Computed values

## ZrSSe (P3̄m1), nanosheet, 4 layers
rev-vdW-DF2 results
electron affinity: 5.47 eV

## W2Se3Te (P21/m), sheet, 1 layer
LDA results
remark: doubtful
electron affinity: 3.65 eV